Computed values

Task: estimate the PW91 result for AgAsClIn [I212121, no. 24] (-1% biaxial strain in the (001) plane) (remark: doubtful: the gap is so narrow that the bands may be crossed or inverted).
Answer: calculated direct band gap 0.343 eV

Task: estimate the PBEsol result for CdGeO6PbZn [R3, no. 146].
Answer: calculated direct band gap 0.641 eV

Q: What does r2SCAN give for MgZnSe2 [P-4m2]?
A: The calculated direct band gap is 2.312 eV.

Task: estimate the PBEsol0 result for O6Pb2TiZr [R3m, no. 160] (remark: doubtful: the step to a band edge, which was taken from another method's bands, may not hold here).
Answer: calculated direct band gap 4.979 eV